DFT results

## SnGa2InS6 (C2/c)
r²SCAN results
density of electronic states at εF: 0.22 per eV per atom

## Cu3Sr2Si (Pmm2)
r²SCAN results
density of electronic states at εF: 0.59 per eV per atom

## Sn4Ni2Mg (R-3m)
r²SCAN results
density of electronic states at εF: 0.33 per eV per atom

## Rh2SiBi (Pmc21)
r²SCAN results
density of electronic states at εF: 0.20 per eV per atom

## Nb6Ru2Al (C2/m)
r²SCAN results
density of electronic states at εF: 0.55 per eV per atom

## TaGa2Al (I-4m2)
r²SCAN results
density of electronic states at εF: 0.14 per eV per atom

## Ag4GeSb3Te8 (R-3m)
r2SCAN+rVV10 results
density of electronic states at εF: 0.26 per eV per atom

## Ca3Ni2Sn3 (C2/m)
r²SCAN results
density of electronic states at εF: 0.56 per eV per atom

## MnIO2 (R-3m)
r2SCAN+U results
density of electronic states at εF: 0.27 per eV per atom

## Ga4Mn3CaO12 (Im-3)
r2SCAN+U results
density of electronic states at εF: 0.30 per eV per atom

## BaLaAl2Ge (Cmcm)
r²SCAN results
density of electronic states at εF: 0.38 per eV per atom

## Pb2PdEu (Cmcm)
r²SCAN results
density of electronic states at εF: 0.45 per eV per atom